DFT results

Calculations on the (0001) surface of trigonal Te (P3121) (11.9 Å film) with LDA yield an E_surf of 0.4 J/m². With MACE-MPA-0 (machine-learned potential), we obtain for a neutral C interstitial in hexagonal Ta5Si3 (P63/mcm) (32-atom cell, Ta-rich) an E_form of -1.7 eV. Calculations on greenockite (cadmium monosulfide) with PBEsol yield a formation energy from the elements of -0.6 eV atom⁻¹. In the lab, it shows a formation enthalpy of -144.3 kJ/mol (wurtzite, 298 K). With LDA, we obtain for a two-dimensional (2D) nanosheet of Ge2NBr (Pmn2_1) (2 layers) a valence band maximum below the vacuum level of 5.3 eV. Calculations on the (010) surface of GeHfO4 (P21/m) (3.9 Å film) with PBE yield an electron affinity of 2.7 eV. Calculations on In2Ga4PSb3As2 (Pm) with RPBE yield a computed VBM–CBM gap of 0.0 eV. With LDA, we obtain for a neutral Ge interstitial in SnGeS4 (P3m1) (24-atom cell) (remark: doubtful) a net spin magnetisation per cell of 0.353 μB and a maximum spin magnetic moment on a single atom of 0.072 μB. With PBE+SOC, we obtain for substitutional As on the Se site (next to 2 Nb and 1 W) in a sheet of NbWS2Se2 (under +1.6% of biaxial strain in its plane, 25% As) (remark: doubtful) a work function Φ of 5.5 eV. Calculations on the (001) face of rocksalt yttrium(II) oxide (12.1 Å film) with PBE yield a mean nearest-neighbour (NN) spacing of 2.401 angstrom, a z_max − z_min of the slab's atomic positions of 9.803 angstrom and a shortest nearest-neighbor distance of 2.388 angstrom. Calculations on a film, in (100) orientation, of AgIn (about 12 Å thick ({101} on the underlying tetragonal axes)) with PBE yield a unit cell dimension a of 3.658 angstrom, a cell length b of 4.913 angstrom, a mean nearest-neighbour (NN) spacing of 2.966 angstrom and a distance between the outermost atomic planes of 10.49 angstrom. Calculations on a (0001) film of Al2O3 (about 11 Å thick, with Sc for the outermost Al) with PBEsol yield a mean nearest-neighbour (NN) spacing of 1.851 angstrom, a distance between the outermost atomic planes of 9.949 angstrom and a distance from a substituted site to the nearest host atom in the film of 1.884 angstrom. Calculations on a sheet of PtNiO4 (C2/m) (2 layers) with vdW-DF-C09 yield an electron affinity of 6.9 eV.